Computed values

Q: What does r²SCAN+U give for SnMnZnO₄ (space group #91)?
A: The square root of the c-axis mean-square displacement (MSD) of Zn at 298 K is 0.082 Å, the rms displacement of Zn perpendicular to c at 298 K is 0.083 Å, the square root of the c-axis mean-square displacement (MSD) of Mn at 298 K is 0.080 Å, the rms displacement of Mn perpendicular to c at 298 K is 0.078 Å, the square root of the c-axis mean-square displacement (MSD) of Sn at 298 K is 0.065 Å and the rms displacement of Sn perpendicular to c at 298 K is 0.064 Å.

Task: estimate the r²SCAN+rVV10 result for rhombohedral Sb₂Te₃ (space group #166).
Answer: square root of the c-axis mean-square displacement (MSD) of Sb at 298 K 0.148 Å, rms displacement of Sb perpendicular to c at 298 K 0.111 Å, square root of the c-axis mean-square displacement (MSD) of Te at 298 K 0.119 Å and rms displacement of Te perpendicular to c at 298 K 0.102 Å

Task: estimate the r²SCAN+rVV10 result for Ca2P2Se6 (space group R-3).
Answer: square root of the c-axis mean-square displacement (MSD) of Ca at 298 K 0.178 Å, rms displacement of Ca perpendicular to c at 298 K 0.112 Å, square root of the c-axis mean-square displacement (MSD) of P at 298 K 0.121 Å, rms displacement of P perpendicular to c at 298 K 0.103 Å, square root of the c-axis mean-square displacement (MSD) of Se at 298 K 0.142 Å and rms displacement of Se perpendicular to c at 298 K 0.123 Å

Task: estimate the r²SCAN result for ScB₂C₂ (space group #55).
Answer: √⟨u_a²⟩ of C at 298 K 0.051 Å, r.m.s. amplitude of vibration of carbon parallel to the b axis at 298 K 0.050 Å and square root of the c-axis mean-square displacement (MSD) of C at 298 K 0.075 Å

Task: estimate the r²SCAN result for ZnBiO₃ (space group #146).
Answer: square root of the c-axis mean-square displacement (MSD) of Bi at 298 K 0.088 Å, rms displacement of Bi perpendicular to c at 298 K 0.081 Å, square root of the c-axis mean-square displacement (MSD) of Zn at 298 K 0.100 Å, rms displacement of Zn perpendicular to c at 298 K 0.092 Å, square root of the c-axis mean-square displacement (MSD) of O at 298 K 0.106 Å and rms displacement of O perpendicular to c at 298 K 0.095 Å

Task: estimate the r²SCAN result for AuCuF₆ (space group #148).
Answer: square root of the c-axis mean-square displacement (MSD) of Cu at 298 K 0.078 Å, rms displacement of Cu perpendicular to c at 298 K 0.088 Å, square root of the c-axis mean-square displacement (MSD) of Au at 298 K 0.077 Å, rms displacement of Au perpendicular to c at 298 K 0.085 Å, square root of the c-axis mean-square displacement (MSD) of F at 298 K 0.122 Å and rms displacement of F perpendicular to c at 298 K 0.120 Å

Task: estimate the r²SCAN result for ReMgBa₂N₄ (space group #11).
Answer: √⟨u_a²⟩ of Re at 298 K 0.063 Å, r.m.s. amplitude of vibration of rhenium parallel to the b axis at 298 K 0.059 Å, square root of the c-axis mean-square displacement (MSD) of Re at 298 K 0.065 Å, √⟨u_a²⟩ of N at 298 K 0.093 Å, r.m.s. amplitude of vibration of nitrogen parallel to the b axis at 298 K 0.095 Å and square root of the c-axis mean-square displacement (MSD) of N at 298 K 0.089 Å

Task: estimate the r²SCAN result for alpha-Ta₂C.
Answer: square root of the c-axis mean-square displacement (MSD) of Ta at 298 K 0.046 Å, rms displacement of Ta perpendicular to c at 298 K 0.048 Å, square root of the c-axis mean-square displacement (MSD) of C at 298 K 0.059 Å and rms displacement of C perpendicular to c at 298 K 0.056 Å

Q: What does r²SCAN give for Ba3GeO5 (space group P4/ncc)?
A: The square root of the c-axis mean-square displacement (MSD) of Ba at 298 K is 0.096 Å, the rms displacement of Ba perpendicular to c at 298 K is 0.094 Å, the square root of the c-axis mean-square displacement (MSD) of Ge at 298 K is 0.067 Å, the rms displacement of Ge perpendicular to c at 298 K is 0.081 Å, the square root of the c-axis mean-square displacement (MSD) of O at 298 K is 0.115 Å and the rms displacement of O perpendicular to c at 298 K is 0.123 Å.

Task: estimate the r²SCAN result for Co₂LaAs₂ (space group #139).
Answer: square root of the c-axis mean-square displacement (MSD) of La at 298 K 0.084 Å, rms displacement of La perpendicular to c at 298 K 0.073 Å, square root of the c-axis mean-square displacement (MSD) of Co at 298 K 0.100 Å, rms displacement of Co perpendicular to c at 298 K 0.075 Å, square root of the c-axis mean-square displacement (MSD) of As at 298 K 0.085 Å and rms displacement of As perpendicular to c at 298 K 0.074 Å

Task: estimate the r²SCAN+rVV10 result for LiTcO₄·3H₂O (space group #186).
Answer: square root of the c-axis mean-square displacement (MSD) of Li at 298 K 0.140 Å, rms displacement of Li perpendicular to c at 298 K 0.144 Å, square root of the c-axis mean-square displacement (MSD) of Tc at 298 K 0.131 Å, rms displacement of Tc perpendicular to c at 298 K 0.096 Å, square root of the c-axis mean-square displacement (MSD) of O at 298 K 0.161 Å and rms displacement of O perpendicular to c at 298 K 0.133 Å

Task: estimate the r²SCAN+U result for Sr6InCr(BO3)6 (space group R-3).
Answer: square root of the c-axis mean-square displacement (MSD) of Sr at 298 K 0.080 Å, rms displacement of Sr perpendicular to c at 298 K 0.082 Å, square root of the c-axis mean-square displacement (MSD) of In at 298 K 0.065 Å, rms displacement of In perpendicular to c at 298 K 0.070 Å, square root of the c-axis mean-square displacement (MSD) of Cr at 298 K 0.058 Å and rms displacement of Cr perpendicular to c at 298 K 0.066 Å

Q: What does r²SCAN give for Ga₂BaO₄ (space group #173)?
A: The square root of the c-axis mean-square displacement (MSD) of Ba at 298 K is 0.095 Å, the rms displacement of Ba perpendicular to c at 298 K is 0.098 Å, the square root of the c-axis mean-square displacement (MSD) of Ga at 298 K is 0.084 Å, the rms displacement of Ga perpendicular to c at 298 K is 0.078 Å, the square root of the c-axis mean-square displacement (MSD) of O at 298 K is 0.127 Å and the rms displacement of O perpendicular to c at 298 K is 0.107 Å.

Task: estimate the r²SCAN+rVV10 result for CdTbCsTe₃ (space group #63).
Answer: √⟨u_a²⟩ of Cs at 298 K 0.149 Å, r.m.s. amplitude of vibration of cesium parallel to the b axis at 298 K 0.144 Å, square root of the c-axis mean-square displacement (MSD) of Cs at 298 K 0.186 Å, √⟨u_a²⟩ of Tb at 298 K 0.103 Å, r.m.s. amplitude of vibration of terbium parallel to the b axis at 298 K 0.135 Å and square root of the c-axis mean-square displacement (MSD) of Tb at 298 K 0.107 Å

Q: What does r²SCAN give for stannite-type SnMnCu₂S₄?
A: The square root of the c-axis mean-square displacement (MSD) of Cu at 298 K is 0.136 Å, the rms displacement of Cu perpendicular to c at 298 K is 0.129 Å, the square root of the c-axis mean-square displacement (MSD) of Mn at 298 K is 0.118 Å, the rms displacement of Mn perpendicular to c at 298 K is 0.109 Å, the square root of the c-axis mean-square displacement (MSD) of Sn at 298 K is 0.094 Å and the rms displacement of Sn perpendicular to c at 298 K is 0.096 Å.

Q: What does r²SCAN give for KCuCO₃F (space group #26)?
A: The √⟨u_a²⟩ of C at 298 K is 0.105 Å, the r.m.s. amplitude of vibration of carbon parallel to the b axis at 298 K is 0.102 Å, the square root of the c-axis mean-square displacement (MSD) of C at 298 K is 0.084 Å, the √⟨u_a²⟩ of O at 298 K is 0.145 Å, the r.m.s. amplitude of vibration of oxygen parallel to the b axis at 298 K is 0.111 Å and the square root of the c-axis mean-square displacement (MSD) of O at 298 K is 0.093 Å.

Q: What does r²SCAN give for GaCaBaF₇ (space group #13)?
A: The √⟨u_a²⟩ of Ga at 298 K is 0.084 Å, the r.m.s. amplitude of vibration of gallium parallel to the b axis at 298 K is 0.085 Å, the square root of the c-axis mean-square displacement (MSD) of Ga at 298 K is 0.078 Å, the √⟨u_a²⟩ of F at 298 K is 0.118 Å, the r.m.s. amplitude of vibration of fluorine parallel to the b axis at 298 K is 0.120 Å and the square root of the c-axis mean-square displacement (MSD) of F at 298 K is 0.116 Å.

Task: estimate the r²SCAN+rVV10 result for InCaBr₃ (space group #63).
Answer: √⟨u_a²⟩ of Br at 298 K 0.150 Å, r.m.s. amplitude of vibration of bromine parallel to the b axis at 298 K 0.175 Å and square root of the c-axis mean-square displacement (MSD) of Br at 298 K 0.169 Å

Q: What does r²SCAN+rVV10 give for CdK₄Br₆ (space group #167)?
A: The square root of the c-axis mean-square displacement (MSD) of K at 298 K is 0.165 Å, the rms displacement of K perpendicular to c at 298 K is 0.177 Å, the square root of the c-axis mean-square displacement (MSD) of Cd at 298 K is 0.128 Å, the rms displacement of Cd perpendicular to c at 298 K is 0.134 Å, the square root of the c-axis mean-square displacement (MSD) of Br at 298 K is 0.151 Å and the rms displacement of Br perpendicular to c at 298 K is 0.156 Å.

Task: estimate the r²SCAN+rVV10 result for FrCmCl₄ (space group #2).
Answer: √⟨u_a²⟩ of Fr at 298 K 0.201 Å, r.m.s. amplitude of vibration of francium parallel to the b axis at 298 K 0.156 Å, square root of the c-axis mean-square displacement (MSD) of Fr at 298 K 0.142 Å, rms displacement at 298 K (Cm, a) 0.137 Å, rms displacement at 298 K (Cm, b) 0.119 Å and root-mean-square displacement of Cm atoms along the c axis at 298 K 0.122 Å

Task: estimate the r²SCAN result for Cr₂ZnBaO₈ (space group #148).
Answer: square root of the c-axis mean-square displacement (MSD) of O at 298 K 0.115 Å and rms displacement of O perpendicular to c at 298 K 0.106 Å

Task: estimate the r²SCAN result for CdBeO2 (space group Pna21).
Answer: √⟨u_a²⟩ of Cd at 298 K 0.089 Å, r.m.s. amplitude of vibration of cadmium parallel to the b axis at 298 K 0.084 Å, square root of the c-axis mean-square displacement (MSD) of Cd at 298 K 0.088 Å, √⟨u_a²⟩ of Be at 298 K 0.079 Å, r.m.s. amplitude of vibration of beryllium parallel to the b axis at 298 K 0.075 Å and square root of the c-axis mean-square displacement (MSD) of Be at 298 K 0.076 Å

Task: estimate the r²SCAN result for Co₂VScSb₂ (space group #31).
Answer: √⟨u_a²⟩ of Sc at 298 K 0.068 Å, r.m.s. amplitude of vibration of scandium parallel to the b axis at 298 K 0.071 Å, square root of the c-axis mean-square displacement (MSD) of Sc at 298 K 0.067 Å, √⟨u_a²⟩ of V at 298 K 0.070 Å, r.m.s. amplitude of vibration of vanadium parallel to the b axis at 298 K 0.064 Å and square root of the c-axis mean-square displacement (MSD) of V at 298 K 0.067 Å

Q: What does r²SCAN+rVV10 give for LiCsCl₂ (space group #129)?
A: The square root of the c-axis mean-square displacement (MSD) of Cs at 298 K is 0.152 Å, the rms displacement of Cs perpendicular to c at 298 K is 0.161 Å, the square root of the c-axis mean-square displacement (MSD) of Li at 298 K is 0.148 Å, the rms displacement of Li perpendicular to c at 298 K is 0.183 Å, the square root of the c-axis mean-square displacement (MSD) of Cl at 298 K is 0.157 Å and the rms displacement of Cl perpendicular to c at 298 K is 0.159 Å.

Task: estimate the r²SCAN result for Rb2TiO3 (space group Cmce).
Answer: √⟨u_a²⟩ of Rb at 298 K 0.139 Å, r.m.s. amplitude of vibration of rubidium parallel to the b axis at 298 K 0.135 Å, square root of the c-axis mean-square displacement (MSD) of Rb at 298 K 0.133 Å, √⟨u_a²⟩ of Ti at 298 K 0.088 Å, r.m.s. amplitude of vibration of titanium parallel to the b axis at 298 K 0.106 Å and square root of the c-axis mean-square displacement (MSD) of Ti at 298 K 0.094 Å

Task: estimate the r²SCAN result for ScNiON (space group #123).
Answer: square root of the c-axis mean-square displacement (MSD) of N at 298 K 0.068 Å and rms displacement of N perpendicular to c at 298 K 0.060 Å

Task: estimate the r²SCAN+rVV10 result for Ca5Sb3F (space group I4/mcm).
Answer: square root of the c-axis mean-square displacement (MSD) of Ca at 298 K 0.113 Å, rms displacement of Ca perpendicular to c at 298 K 0.113 Å, square root of the c-axis mean-square displacement (MSD) of Sb at 298 K 0.102 Å, rms displacement of Sb perpendicular to c at 298 K 0.097 Å, square root of the c-axis mean-square displacement (MSD) of F at 298 K 0.092 Å and rms displacement of F perpendicular to c at 298 K 0.109 Å

Q: What does r²SCAN give for AuCsF₄ (space group #71)?
A: The √⟨u_a²⟩ of F at 298 K is 0.203 Å, the r.m.s. amplitude of vibration of fluorine parallel to the b axis at 298 K is 0.201 Å and the square root of the c-axis mean-square displacement (MSD) of F at 298 K is 0.171 Å.

Task: estimate the r²SCAN result for LiGeNbO₅ (space group #62).
Answer: √⟨u_a²⟩ of Li at 298 K 0.198 Å, r.m.s. amplitude of vibration of lithium parallel to the b axis at 298 K 0.164 Å, square root of the c-axis mean-square displacement (MSD) of Li at 298 K 0.134 Å, √⟨u_a²⟩ of Ge at 298 K 0.076 Å, r.m.s. amplitude of vibration of germanium parallel to the b axis at 298 K 0.065 Å and square root of the c-axis mean-square displacement (MSD) of Ge at 298 K 0.066 Å

Task: estimate the r²SCAN+rVV10 result for Ba₆N₃HCl₂ (space group #164).
Answer: square root of the c-axis mean-square displacement (MSD) of Ba at 298 K 0.107 Å, rms displacement of Ba perpendicular to c at 298 K 0.110 Å, square root of the c-axis mean-square displacement (MSD) of N at 298 K 0.154 Å, rms displacement of N perpendicular to c at 298 K 0.133 Å, square root of the c-axis mean-square displacement (MSD) of H at 298 K 0.178 Å and rms displacement of H perpendicular to c at 298 K 0.199 Å

Task: estimate the r²SCAN result for CrSb2 (space group Pnnm).
Answer: √⟨u_a²⟩ of Cr at 298 K 0.081 Å, r.m.s. amplitude of vibration of chromium parallel to the b axis at 298 K 0.079 Å, square root of the c-axis mean-square displacement (MSD) of Cr at 298 K 0.087 Å, √⟨u_a²⟩ of Sb at 298 K 0.083 Å, r.m.s. amplitude of vibration of antimony parallel to the b axis at 298 K 0.084 Å and square root of the c-axis mean-square displacement (MSD) of Sb at 298 K 0.094 Å

Task: estimate the r²SCAN result for GaSi₃C₃N (space group #6).
Answer: √⟨u_a²⟩ of Ga at 298 K 0.054 Å, r.m.s. amplitude of vibration of gallium parallel to the b axis at 298 K 0.055 Å, square root of the c-axis mean-square displacement (MSD) of Ga at 298 K 0.053 Å, √⟨u_a²⟩ of Si at 298 K 0.050 Å, r.m.s. amplitude of vibration of silicon parallel to the b axis at 298 K 0.049 Å and square root of the c-axis mean-square displacement (MSD) of Si at 298 K 0.050 Å